Computed values

Within r2SCAN+rVV10, one Sr atom on a substrate-free 1H-MoS2 single layer with an isolated S vacancy in the upper atomic plane of S (at its adsorption site for approach from above, sheet supercell of 80 atoms) is found to have a top filled electronic level, measured from the vacuum level on the side where the atom sits of -4.70 eV and an energy of the lowest unoccupied state referenced to the atom-side vacuum level of -3.87 eV. gaseous RhOCl2⁺ (triplet, cation of: dichlorooxorhodium) was studied in ωB97X-D3(BJ) (remark: a ground state's spin is unsure), where its distance between Rh and O equals 1.625 Å, its distance from central Rh to ligand Cl equals 2.109 Å, its angle subtended at Rh by two Cl atoms equals 119 ° and its Cl–Rh–O angle equals 121 °. Within rev-vdW-DF2, one Mg atom on a substrate-free 1H-NbS2 single layer with an isolated S vacancy in the upper atomic plane of S (activated state for permeation through the membrane) is found to have a height relative to the layer mid-plane (negative below) of 0.08 Å, a Bader charge on the Mg atom of 1.61 e, an atomic moment of magnesium by Hirshfeld analysis of 0.00 μ_B, a total spin magnetic moment of 0 μ_B, a d_min(Mg–S) of 2.36 Å and a d_min(Mg–Nb) of 3.09 Å. Within HSE06 at r2SCAN's lattice, Na on the Zn site neighboring an interstitial H atom (Na(Zn)–H(i)) in wurtzite ZnO in P6_3mc (defect charge 0, Cs point symmetry) is found to have a H–O bond length at the defect of 0.969 Å and a H···A distance (A = nearest acceptor faced by the defect H, here O) of 2.163 Å.